Pt₅Mn₃ in P4/mmm by r2SCAN meta-GGA (remark: not the ground state) → computed band gap 0.0 eV
CuY2PSe2 in I-4m2 by HISS → computed band gap 1.9 eV
CaMgAu4 in F-43m by WC → computed band gap 0.0 eV
Bi₂SbTe₃ in P3̄m1, -3% uniaxial deformation along [0001] by r2SCAN+D4 → computed band gap 0.0 eV
ordered GaSb₀.₅As₀.₅ in P6̄m2, fixed Al₂SbAs cell by AM05 → computed band gap 0.0 eV [experiment: unstrained GaSb0.5As0.5 (alloy, F-43m): band gap = 0.81 eV]
BiAlCd₂O₆ in R3, fixed Cd₂GaBiO₆ cell by DFT-LDA → computed band gap 0.2 eV
Li₈AuCu in I4₁/a by GGA-PBEsol → computed band gap 0.0 eV
Cu₄Ag₃ in I4/mmm by MVS → computed band gap 0.0 eV
InFe₂N in P6₃/mmc by HSE06 hybrid DFT → computed band gap 0.0 eV
C₅Cl₈F₄N₂O in C2/c by HSE06 hybrid DFT → computed band gap 5.7 eV
MoMgN₂ in P6₃mc by r2SCAN meta-GGA → computed band gap 0.5 eV
Ba2Ag4In3Ga in P-4m2, -0.5% uniaxial strain along [110] by r2SCAN meta-GGA → computed band gap 0.0 eV
GaAu₂NiSc₄ in R3̄m by AM05 → computed band gap 0.0 eV
Ag₂BaAs₂ in I4/mmm, at a pressure of 1 GPa by GGA-PBEsol → computed band gap 0.0 eV
CoPtZrHf in F4̄3m by HSE06 hybrid DFT → computed band gap 0.0 eV
Mo₂ZrSe₈ in P3̄m1 by HSEsol → computed band gap 0.6 eV
Ni₅Zn in P6̄2m by r2SCAN meta-GGA → computed band gap 0.0 eV
YBi₂S₄Cl in C2/m, at a pressure of 1.5 GPa by DFT-LDA → computed band gap 1.5 eV
Cu₇Ag in P6̄m2, at a pressure of 3 GPa by vdW-DF → computed band gap 0.0 eV
MoW₂ in Cmcm, +2.4% (001) biaxial strain by HSE06 hybrid DFT → computed band gap 0.0 eV
Se2S in P21, -1.2% biaxial strain in the (001) plane by rev-vdW-DF2 (remark: doubtful: it relaxed to a cell whose proportions differ from the given one's by over 8%) → computed band gap 1.2 eV
AuAg2Sn3 in P63/mmc by sX-LDA → computed band gap 0.0 eV
ordered Mo₀.₅W₀.₅O₃ in P4mm by TPSS → computed band gap 0.3 eV
CoNi2Sn8 in P-1 by HSE06 hybrid DFT → computed band gap 0.0 eV
Fr2PtH4 in I4/mmm by r2SCAN meta-GGA → computed band gap 2.5 eV
strontium iron niobate (Sr₂FeNbO₆) in I4/m by GW (G₀W₀@r2SCAN) (remark: not the ground state) → computed band gap 2.5 eV [experiment: Sr2FeNbO6 (cubic double perovskite, Fm-3m): band gap = 2.06 eV]
BiIn₃Ag₁₂ in Im3̄m, -3.6% uniaxial deformation along [001] by DFT-LDA → computed band gap 0.0 eV
Au₂RuO₅ in I4mm, fixed RuCu₂O₅ cell by HSE06+D3(BJ) → computed band gap 0.0 eV
Al₅Ni₂Hf in I4/mmm by HSE06 hybrid DFT → computed band gap 0.0 eV
CS2 in P42/mnm, at 0.5 GPa by PBEsol+D3(BJ) → computed band gap 2.2 eV
BiAg₅O₅ in C2/m, +1.6% (001) biaxial strain by GGA-PBEsol → computed band gap 0.0 eV
CrMnB₈ in P2/m by HSE06 hybrid DFT → computed band gap 0.0 eV